Computed values

BaNi4O7 (P63/m) by SevenNet-0 (machine-learned potential) → elastic constant C44 28.98 GPa, Poisson's ratio (Hill average) 0.341, longitudinal speed of sound in a polycrystal 4.545 km/s, transverse speed of sound in a polycrystal 2.233 km/s, elastic Debye temperature 320.8 K